Task: estimate the ωB97X-D3(BJ) result for the gas-phase protolysis Hf(CH3O)I3 + CH3OH → Hf(CH3O)2I2 + HI.
Answer: Hf-I distance (reacting bond in the first reactant) 2.67 Å, Hf-I Mayer bond order (reacting bond in the first reactant) 1.15, Hirshfeld charge on the Hf in the first reactant 0.52 e, H-O distance (reacting bond in the second reactant) 0.96 Å and H-O Mayer bond order (reacting bond in the second reactant) 0.98